DFT results

We ran r2SCAN on hexagonal titanium(III) nitride in P63/mmc (started as NiAs type) and found that its electron-phonon resistivity at 300 K is 17.2 micro-ohm cm. In experiments on TiN (Fm-3m), the resistivity is 21.7 μΩ cm (bulk).
When VPd2 in Immm is calculated with PBEsol, the electron-phonon resistivity at 300 K is 14.1 micro-ohm cm.
When hexagonal BaZnCu intermetallic in P-6m2 (on the lattice of BaAuCu) is calculated with PBEsol, the electron-phonon resistivity at 300 K is 21.7 micro-ohm cm.
When TaW3 in P2/m is calculated with PBEsol, the electron-phonon resistivity at 300 K is 4.1 micro-ohm cm.
When trigonal CaMgRh2Ge2 (calcium magnesium rhodium germanide) in P-3m1 is calculated with r2SCAN, the electron-phonon resistivity at 300 K is 20.3 micro-ohm cm.
We ran r2SCAN on tetragonal SrRhSi6 (strontium rhodium silicide) in P4/mmm and found that its electron-phonon resistivity at 300 K is 15.7 micro-ohm cm.
We ran PBEsol on orthorhombic Hf2TiCN2 in Imm2 and found that its electron-phonon resistivity at 300 K is 15.5 micro-ohm cm.
When cubic ZrNbMoPd intermetallic in F-43m is calculated with r2SCAN, the electron-phonon resistivity at 300 K is 26.9 micro-ohm cm.
We ran PBEsol on orthorhombic ZrNb3C4 (zirconium niobium carbide) in Pmmm and found that its electron-phonon resistivity at 300 K is 24.4 micro-ohm cm.
We ran PBEsol on tetragonal NbW5Mo2 intermetallic in I4/mmm and found that its electron-phonon resistivity at 300 K is 4.4 micro-ohm cm.
When hexagonal Sc4Al3 intermetallic in P6/mmm is calculated with r2SCAN, the electron-phonon resistivity at 300 K is 46.9 micro-ohm cm.
When orthorhombic Pd3Cd intermetallic in Pmm2 is calculated with PBEsol, the electron-phonon resistivity at 300 K is 11.3 micro-ohm cm.
We ran PBEsol on tetragonal HfV4Mo3 intermetallic in P4/mmm and found that its electron-phonon resistivity at 300 K is 25.5 micro-ohm cm.
We ran r2SCAN on tetragonal RuCu2Al3 intermetallic in P4/mmm and found that its electron-phonon resistivity at 300 K is 6.8 micro-ohm cm.
When rhombohedral BaPdNiGa intermetallic in R3m is calculated with r2SCAN, the electron-phonon resistivity at 300 K is 28.6 micro-ohm cm.
When RuPt3 in Cmmm is calculated with PBEsol, the electron-phonon resistivity at 300 K is 15.5 micro-ohm cm.
When rhombohedral Au5In intermetallic in R32 is calculated with PBEsol, the electron-phonon resistivity at 300 K is 8.1 micro-ohm cm.
We ran PBEsol on orthorhombic Zr3TiN4 (zirconium titanium nitride) in Pmm2 and found that its electron-phonon resistivity at 300 K is 18.4 micro-ohm cm.
When Hf3TiC2N2 in Pmm2 is calculated with PBEsol, the electron-phonon resistivity at 300 K is 12.5 micro-ohm cm.
When monoclinic Sc2Zn3Al intermetallic in Cm is calculated with r2SCAN, the electron-phonon resistivity at 300 K is 33.2 micro-ohm cm.
We ran PBEsol on cubic LuAg2Al intermetallic in Fm-3m and found that its electron-phonon resistivity at 300 K is 20.3 micro-ohm cm.
We ran PBEsol on MnP-type vanadium(II) sulfide and found that its electron-phonon resistivity at 300 K is 73.4 micro-ohm cm.
When hexagonal BaCd5 intermetallic in P6/mmm is calculated with r2SCAN, the electron-phonon resistivity at 300 K is 25.3 micro-ohm cm.
We ran PBEsol on tetragonal CaCu2GaSi (calcium copper gallium silicide) in I4mm and found that its electron-phonon resistivity at 300 K is 14.5 micro-ohm cm.